## TaW5Mo4 (#123)
EAM (force field) results
remark: without LO-TO splitting
highest-frequency Γ mode without LO–TO splitting: 239 cm^-1

## PdSeO3, neutral V_Se in a sheet, 40 atoms per supercell
DFT-r2SCAN results
M_tot per cell: 2 μB
maximum site-projected spin moment: 0.494 μB

## NbPb2 (#70)
DFT-r2SCAN results
density ρ: 11.54 g/cm3
avg. NN distance r_NN: 2.959 Å
a-axis length: 5.859 Å
lattice parameter b: 10.07 Å
c lattice constant: 19.80 Å
mean bond length at the Pb site for 15-fold coordination: 3.468 Å

## TiNiGe (P4/nmm)
DFT-PBEsol results
near-Fermi-level density of states (DOS, window half-width ≈ 0.4 eV): 0.575 states/eV per atom

## MgPbSSe (P2/m), Te substituting for Se, 1 in 8
r2SCAN+rVV10 results
theoretical widest band gap in the vicinity of the Fermi level: 1.011 eV
theoretical energy gap between occupied and unoccupied states: 1.011 eV

## Ca3ZnO4 (#65), neutral V_O (next to 5 Ca and 1 Zn), 32 atoms per supercell
DFT-HSE06 results
theoretical widest band gap in the vicinity of the Fermi level: 2.623 eV
theoretical energy gap between occupied and unoccupied states: 2.623 eV

## LuH2Br, neutral V_Lu in a sheet, 32 atoms per supercell
DFT-r2SCAN results
theoretical widest band gap in the vicinity of the Fermi level: 1.960 eV
theoretical energy gap between occupied and unoccupied states: 0.000 eV

## AuAgIn (I4mm), (110) surface, 7.6 Å film
DFT-r2SCAN results
avg. NN distance r_NN: 2.903 Å
slab thickness between the outermost nuclei: 5.524 Å
closest atom–atom distance: 2.875 Å

## ScAl2Si (P4/mmm), Ge substituting for Al, 1 in 16
optPBE-vdW results
near-Fermi-level density of states (DOS, window half-width ≈ 0.4 eV): 0.401 states/eV per atom

## CaGa2Al (#62), neutral Ca_Ga (4-fold site), 32 atoms per supercell
DFT-r2SCAN results
average outward relaxation of the first-neighbor shell around the defect: 0.024 Å
largest host-atom relaxation distance: 0.600 Å

## LaYNi2Ge4 (#38), (110) face, 4.4-Å-thick slab
DFT-HSE06 results
theoretical E_g: 0.0 eV

## TiRe3Pd10Cu2 (#47)
DFT-PBEsol results
theoretical E_g: 0.0 eV

## Ca2PtAu (#123), (110) face, 9.9-Å-thick slab
DFT-r2SCAN results
avg. NN distance r_NN: 2.922 Å
slab thickness between the outermost nuclei: 7.636 Å
closest atom–atom distance: 2.846 Å

## Mn3P (#63)
r2SCAN+rVV10 results
remark: not the ground state; doubtful: it includes the strain energy of another functional's geometry
E_form: -0.3 eV/atom

## ScZrSe3 (#188)
DFT-r2SCAN results
mean atomic volume: 24 Å³/atom

## CaLa2Pt2 (#127), (100) face, 11.9-Å-thick slab
DFT-r2SCAN results
E_vac − E_F: 2.8 eV

## BaCa2LaAg4 (#166), neutral La_Ca, 32 atoms per supercell
DFT-r2SCAN results
average outward relaxation of the first-neighbor shell around the defect: -0.005 Å
largest host-atom relaxation distance: 0.072 Å

## EuTiO3Cl (C2/m), (110) surface, 10.7 Å film
DFT-PBEsol results
surface energy: 0.7 J m⁻²

## Sc2SiS, (11-20) film, about 7 Å thick ({110} on the underlying cubic axes)
DFT-r2SCAN results
near-Fermi-level density of states (DOS, window half-width ≈ 0.2 eV): 0.388 states/eV per atom

## YBiNb2O8 (#82)
DFT-PBEsol results
harmonic average of the effective mass of holes over crystal directions: 1.594 m₀
mixing energy relative to BiNbO4 and YNbO4 in the I41/a structure: 4.546 meV/atom

## CaZn3Ga (#107), Hg_Ga, substitution level 1/5
r2SCAN+D3(BJ)-ATM+SOC results
near-Fermi-level density of states (DOS, window half-width ≈ 0.4 eV): 0.392 states/eV per atom

## InGa3N2As2 (#160), (11-20) face, 5.4-Å-thick slab
DFT-PBEsol results
ionization potential: 4.9 eV

## Mg14MnBi (#187), neutral Mn_Mg (next to 10 Mg and 2 Mn), 32 atoms per supercell
DFT-HSE06 results
near-Fermi-level density of states (DOS, window half-width ≈ 0.4 eV): 0.389 states/eV per atom
spin polarization around the Fermi energy: -10.18 %
maximum site-projected spin moment: 4.608 μB

## TaSn2S4Se2 (#12)
HSE06+D3(BJ) results
near-Fermi-level density of states (DOS, window half-width ≈ 0.2 eV): 0.153 states/eV per atom

## V2Ir3Zn (P4/mmm), (110) surface, 7.9 Å film
DFT-HSE06 results
near-Fermi-level density of states (DOS, window half-width ≈ 0.2 eV): 0.706 states/eV per atom

## HfZrTi2S8 (#12)
DFT-r2SCAN results
remark: doubtful: it includes the strain energy of another functional's geometry
E_form: -1.6 eV/atom

## TiNbMo (#156), Ta_Mo, substitution level 1/9
vdW-DF2 results
near-Fermi-level density of states (DOS, window half-width ≈ 0.4 eV): 1.202 states/eV per atom

## LaSb5O12 (#166), Sm_La, substitution level 1/4
PET-OMat-S (machine-learned potential) results
substitution energy E_sub: 0.5 eV

## MgZn3S3Se (#156), (11-20) face, 3.9-Å-thick slab
DFT-HSE06 results
theoretical E_g: 4.1 eV

## MgLa2Y (#12), (100) face, 5.2-Å-thick slab
DFT-r2SCAN results
near-Fermi-level density of states (DOS, window half-width ≈ 0.2 eV): 1.500 states/eV per atom

## Co3PtNi2 (#12)
DFT-PBEsol results
mean atomic volume: 11 Å³/atom

## CaPtIn5 (P4/mmm), Ag substituting for In (11-fold site), 1 in 20
r2SCAN+SOC results
remark: doubtful: it includes the strain energy of another functional's geometry
substitution energy E_sub: 0.3 eV